Calculated properties

Crystal; System; Theory; Remark; Infrared intensity (per cell, field normal to the surface) [km/mol]
amorphous SiO2 surface with 4.1 OH groups per nm²; "band of the twist of CH2 bonded to C and Si (mixed with the rock of CH3 bonded to C; the lower in wavenumber of 2 such; one mode per cell) at the reacting site after the step O-H* + O-Si(nPr)Cl2* → (O)2Si(nPr)Cl* + HCl (earlier: Si(nPr)Cl3 binds at O-H and loses Cl as HCl), 1.5 nm² cell"; rev-vdW-DF2; "not checked against measurements; one small patch, and a learned potential made the glass; the product may have lower forms"; 0.7